crystal & symmetry & system & theory & result \\
\hline
InAuZrTe3 & - & (010)-oriented film, about 8 Å thick (on the ordered crystal's own axes), with Hg for the outermost In & HSE12s & D(E) averaged from about 0.2 eV below to about 0.2 eV above E_F 0.483 states/eV per atom \\
Ti4Mn2Rh4Au2Al3Ga & Fmm2, no. 42 & - & r2SCAN+rVV10 & calculated band-gap energy 0.00 eV \\
manganese diantimonide(001) surface & Pa-3, no. 205 & 12.9 Å film & DFT-PBEsol & E_vac − E_F 4.22 eV \\
ScCuGe & P-62m & (10-10) surface, 5.6 Å film & r2SCAN+SOC & D(E) averaged from about 0.2 eV below to about 0.2 eV above E_F 0.395 states/eV per atom \\